First-principles data

Compound  Symmetry  Method  Remark  Result
BaPtZn2Ga  I4mm  PET-OMat-S (machine-learned potential)  -  Hill shear modulus 13.82 GPa; polycrystalline Young's modulus (Hill) 38.23 GPa; single-crystal elastic constant C11 78.57 GPa; single-crystal elastic constant C12 28.39 GPa; single-crystal elastic constant C13 53.84 GPa; single-crystal elastic constant C33 71.23 GPa
SnCr<sub>2</sub>FeO<sub>6</sub>  R3  MACE-MPA-0 (machine-learned potential)  -  Hill shear modulus 70.31 GPa; polycrystalline Young's modulus (Hill) 186.6 GPa; single-crystal elastic constant C11 287.2 GPa; single-crystal elastic constant C12 149.8 GPa; single-crystal elastic constant C13 129.4 GPa; single-crystal elastic constant C33 236.2 GPa
Ti4Si3Pd  P4/mmm  PET-MAD-S 1.6 (machine-learned potential)  -  Hill shear modulus 73.19 GPa; polycrystalline Young's modulus (Hill) 188.7 GPa; Poisson's ratio (Hill) 0.289; longitudinal wave velocity of the polycrystalline aggregate 6.708 km s⁻¹; polycrystalline transverse sound velocity 3.656 km s⁻¹; θ<sub>D</sub> from elastic constants 498.1 K
CsLi2TeBr  I4mm  PET-OMAD-S (machine-learned potential)  -  Hill shear modulus 7.88 GPa; polycrystalline Young's modulus (Hill) 19.89 GPa; single-crystal elastic constant C11 33.35 GPa; single-crystal elastic constant C12 5.44 GPa; single-crystal elastic constant C13 7.17 GPa; single-crystal elastic constant C33 20.94 GPa
rock salt SrSe  Fm-3m  r2SCAN meta-GGA  -  Hill shear modulus 29.89 GPa; polycrystalline Young's modulus (Hill) 73.37 GPa; single-crystal elastic constant C11 103.7 GPa; single-crystal elastic constant C12 15.38 GPa; single-crystal elastic constant C44 22.91 GPa; largest normal-mode wavenumber at the simulation cell's Brillouin-zone center 148.4 1/cm
FePt<sub>2</sub>Ir  Pmmm  HSE06 hybrid DFT  not the ground state; doubtful  Hill shear modulus 92.21 GPa; polycrystalline Young's modulus (Hill) 246.8 GPa; Poisson's ratio (Hill) 0.338; longitudinal wave velocity of the polycrystalline aggregate 4.551 km s⁻¹; polycrystalline transverse sound velocity 2.249 km s⁻¹; θ<sub>D</sub> from elastic constants 308.0 K
AlRhRu<sub>4</sub>Mo<sub>2</sub>  R-3m  MACE-MPA-0 (machine-learned potential)  -  Hill shear modulus 90.79 GPa; polycrystalline Young's modulus (Hill) 247.9 GPa; single-crystal elastic constant C11 506.3 GPa; single-crystal elastic constant C12 287.3 GPa; single-crystal elastic constant C13 175.1 GPa; single-crystal elastic constant C33 489.9 GPa
SnCSi<sub>6</sub>  Pmm2  PET-OMat-S (machine-learned potential)  -  Hill shear modulus 50.35 GPa; polycrystalline Young's modulus (Hill) 126.6 GPa; largest normal-mode wavenumber at the simulation cell's Brillouin-zone center 630.9 1/cm; mixing enthalpy with respect to Pmmn SnSi<sub>3</sub> and Pmmn CSi<sub>3</sub> 134.4 meV atom⁻¹; Poisson's ratio (Hill) 0.258; empirical-model Hv 7.604 GPa
Sc2PdCu  P4/mmm  PET-OMAD-S (machine-learned potential)  -  Hill shear modulus 41.34 GPa; polycrystalline Young's modulus (Hill) 109.1 GPa; single-crystal elastic constant C11 138.2 GPa; single-crystal elastic constant C12 81.58 GPa; single-crystal elastic constant C13 81.92 GPa; single-crystal elastic constant C33 140.8 GPa
Mo<sub>2</sub>W<sub>8</sub>NbTa  P-1  SevenNet-l3i5 (machine-learned potential)  -  Hill shear modulus 76.22 GPa; polycrystalline Young's modulus (Hill) 210.2 GPa; largest normal-mode wavenumber at the simulation cell's Brillouin-zone center 205.6 1/cm; mixing enthalpy with respect to C2/m NbW<sub>4</sub>Mo and C2/m TaW<sub>4</sub>Mo 0.404 meV atom⁻¹; Poisson's ratio (Hill) 0.379; longitudinal wave velocity of the polycrystalline aggregate 4.883 km s⁻¹
AuMoZr<sub>2</sub>  P4/mmm  PET-MAD-S 1.6 (machine-learned potential)  -  Hill shear modulus 45.90 GPa; polycrystalline Young's modulus (Hill) 122.0 GPa; single-crystal elastic constant C11 185.4 GPa; single-crystal elastic constant C12 105.7 GPa; single-crystal elastic constant C13 80.16 GPa; single-crystal elastic constant C33 172.8 GPa
InMo<sub>3</sub>  Pm-3n  PET-OMat-S (machine-learned potential)  -  Hill shear modulus 80.19 GPa; polycrystalline Young's modulus (Hill) 212.4 GPa; single-crystal elastic constant C11 350.7 GPa; single-crystal elastic constant C12 126.8 GPa; single-crystal elastic constant C44 63.97 GPa; Poisson's ratio (Hill) 0.324